First-principles data

Formula & Space group & Case & Functional & V/N [Å³ per atom] \\
\hline
CsAcF4 & P4/mmm, No. 123 & ε_[001] = +2%, uniaxial & rSCAN & 21.2 \\